formula; system; functional; remark; result
single Mo adatom on Mo(110) under 1.5% biaxial tensile strain; -; transition-state theory on PBEsol with r²SCAN+rVV10's prefactor; not checked against measurements; "site-to-site jump frequency per path along the easiest direction at 25 °C 120 s⁻¹; site-to-site jump frequency per path along the easiest direction at 100 °C 14000 s⁻¹; site-to-site jump frequency per path along the easiest direction at 250 °C 2.9e+06 s⁻¹; site-to-site jump frequency per path along the easiest direction at 400 °C 5.7e+07 s⁻¹"
the reaction Al(CH3)Cl2* → AlCl2* + CH3* on Ni(111); -; harmonic transition-state theory on rev-vdW-DF2; "this method missed its lab check on barriers; a bond is so stretched that an adsorbate may be little more than its pieces; no saddle, as the path falls straight to the products"; "base-10 logarithm of the forward reaction rate constant in s⁻¹ at 200 °C 9.8; base-10 logarithm of the forward reaction rate constant in s⁻¹ at 300 °C 10.1; base-10 logarithm of the forward reaction rate constant in s⁻¹ at 400 °C 10.4"
reaction CHFBrI(g) + e⁻ → CHFI(g) + Br⁻(g); -; B2GP-PLYP-D3(BJ)//ωB97X-D3(BJ); not checked against measurements; minimum energy thermochemically required for the reaction at 0 K -0.55 eV
gas-phase reaction ZrCp2(OtBu)2 → ZrCp2(OtBu) + OtBu; -; a collision-limit estimate on ωB97M-V//PBE0-D3(BJ); not checked against measurements; "upper limit of log10 k∞ (k∞ in s⁻¹) at 200 °C -23.4; upper limit of log10 k∞ (k∞ in s⁻¹) at 300 °C -15.7; upper limit of log10 k∞ (k∞ in s⁻¹) at 400 °C -10.2"
hydrogenated amorphous silicon carbonitride (SiCN:H) with 21% H (modelled as Si46N32C26H28); one CH4 molecule, at one cell's bottleneck, in a ring of 11 Si, 5 C and 6 N atoms, centred 1.82 Å from the nearest atom of the undisturbed glass, closest contact H to H 1.73 Å; PBE0-D3(BJ) on r²SCAN+rVV10 geometries; "not checked against measurements; the glass is a bond-switching model; for the intact gas, which may also react with the glass; counted from a lower form of the glass"; diffusion activation energy E_D (maximum along the most favourable pathway through the glass, measured from the most stable site) 1.21 eV
bare TiN(100) surface; "reaction Hacac → acac* + H* (by O-H scission, with the H going to the surface's N; Hacac = acetylacetone (enol)), lateral cell area: 1.16 nm²"; RPBE//r²SCAN+rVV10; "r2SCAN+rVV10 missed its lab check on barriers; a structure isn't fully relaxed"; "surface reaction barrier starting from the adsorbed state 0.76 eV; apparent barrier (transition state vs. separated reactants) 0.66 eV"
the gas-phase reaction ZnCl(NiPr2) → ZnCl + NiPr2; -; CCSD(T)//PBE0-D3(BJ); not checked against measurements; bond dissociation enthalpy (BDE) at 298 K 321.9 kJ/mol
amorphous multicomponent oxide with In, Ga and Zn cations in a mole ratio of 1:2:1; "Ga atom (bonded to 4 O; 3.18 Å from the defect) at interstitial H (charge -1; as a hydroxyl; nearest metals Zn at 2.5 Å, Zn at 2.5 Å, Zn at 2.5 Å, Ga at 3.2 Å and Ga at 3.2 Å)"; DFT-r2SCAN; "not checked against measurements; a learned potential made the glass; metals trap two of the electrons, and in HSE06 such forms are almost never as stable as charge +1; includes a lasting rearrangement of the glass; without the cell's charged background, about 0.2 eV higher per unit of positive charge; with the core hole its sign may differ"; "Ga 1s binding energy shift without final-state effects, relative to the Ga average in the defect-free film 0.16 eV; Ga 1s binding energy shift in the initial-state approximation, relative to the same atom without the defect 0.18 eV"